First-principles data

crystal & theory & interface separation energy [J/m2] & minimum distance across the interface d$_{min}$ [Å] & interface dipole potential [eV] \\
\hline
Pca21 HfO2(100) on Fm-3m Rb2TeCl6(100) & r²SCAN+rVV10 & 0.38 & 2.80 & 2.21 \\